{"compound": "carbon substituted for silicon near the interface of SiO2 with the (1-100) face of 4H-SiC", "system": "site in the amorphous SiO2 film, 5.8 Å off interface 1, CN = 4 (O)", "method": "HSE06 hybrid DFT", "remark": "one site in one model; its depth differs with its charge", "net spin moment (charge state +1) [μB]": 1, "length of the C atom's shortest bond, to O (charge state +1) [Å]": 1.264, "intrinsic atomic orbital (IAO) charge of the C atom (charge state +1) [e]": 0.83, "largest Hirshfeld spin of one atom, on O (charge state +1) [μB]": 0.87}
{"compound": "interstitial H near the interface of amorphous Al2O3 on monolayer MoS2", "system": "5.7 Å into the amorphous Al2O3 from interface 2, bonded to 1 O at charge +1, bonded to 2 Al at charge -1", "method": "HSE06+D3(BJ)", "remark": "one site in one model; its depth differs with its charge", "net spin moment (charge state +1) [μB]": 0.00, "length of the H atom's shortest bond, to O (charge state +1) [Å]": 0.964, "intrinsic atomic orbital (IAO) charge of the H atom (charge state +1) [e]": 0.37}